* reaction Ir(C2H4)2(Cp)* → Ir(C2H4)2* + (Cp)* on Ir(111) precovered with 5.0 O per nm², 1.61 nm² cell: harmonic transition-state theory on r2SCAN+rVV10//rev-vdW-DF2 (remark: the same calculation in rev-vdW-DF2 missed its lab check on clean surfaces' barriers; the saddle is mainly another motion than the bond's breaking; may be too fast, as any rise to the separated fragments isn't counted) log10 of the forward rate constant in s⁻¹ (200 °C) 2.2, log10 of the forward rate constant in s⁻¹ (300 °C) 3.8, log10 of the forward rate constant in s⁻¹ (400 °C) 5.0